Calculations on GaBNAs in P-6m2 (at 1 GPa) with r2SCAN+rVV10 (remark: doubtful: the gap is so narrow that the bands may be crossed or inverted) yield a calculated band gap of 0.1 eV.

Calculations on ZnCdMg2O4 in P3m1 (+2.25% shear, axes [1-100] and [0001]) with GW (G0W0 from PBE) yield a calculated band gap of 2.1 eV.

With AM05, we obtain for Mn2PtFe in F-43m a calculated band gap of 0.0 eV.

Calculations on Ge2CO6 in C2 with PBE0@PBE yield a calculated band gap of 6.5 eV.